Computed values

Crystal  Space group  System  Method  Remark  Result
trigonal SrAs2O6  P-31m, no. 162  Sr_i defect  r2SCAN with HSE06 band edges  further charges may be stable  emission width at 300 K (hole capture at charge 0) 0.68 eV
monoclinic ZrMo2O8 (zirconium molybdenum oxide)  C2/m, no. 12  Cl_O defect, lattice site 4i, frac. coords [0.39, 0, 0.63]  r2SCAN+rVV10 with HSE06 band edges  -  transition level above valence band (+1/0) 3.38 eV; transition level below conduction band (+1/0) 0.91 eV
CuInHfS4  Imma  F on S's site, site 8h at 0 0.01 0.25, in the growth that favours it most  r2SCAN with HSE06 band edges  further charges may be stable  formation energy with Fermi level at valence band top (charge +1) -0.38 eV; formation energy with Fermi level at valence band top (charge 0) 0.91 eV
rhombohedral BiScO3 (bismuth scandium oxide)  R3c, no. 161  (10-10) slab, outermost layer O, subsurface BiSc, from the bulk band edges  r2SCAN meta-GGA  -  electron affinity 2.34 eV